First-principles data

Os on the Si site in 4H-SiC (4H polytype, charge +2, spin 1, on the quasi-cubic site of Si, about C3v symmetry, nucleus: Os with 4 C at 1.94 Å, part of the defect and with the most spin) was studied in HSE06 hybrid DFT (remark: transition-metal guests' couplings missed their lab check; much of the isotropic part may be the PAW potential's error; the PAW potential made test molecules' isotropic parts too large; the orbital term is left out, and may be large; the isotropic part lacks core polarization; in a test radical the isotropic part was over 25% off the all-electron value), where its ¹⁸⁹Os HFC constant a_iso equals -173 MHz.
Os on the Hf site in baddeleyite-type HfO2 (charge -3, spin 1/2, about C1 symmetry, nucleus: Os with 4 O at 1.97 to 2.09 Å and 1 Hf at 2.62 Å, part of the defect and with the most spin) was studied in PBEsol on HSE06 geometries (remark: transition-metal guests' couplings missed their lab check; this charge is never the stable one; much of the isotropic part may be the PAW potential's error; the PAW potential made test molecules' isotropic parts too large; the orbital term is left out, and may be large; the isotropic part lacks core polarization), where its ¹⁸⁹Os HFC constant a_iso equals -174 MHz.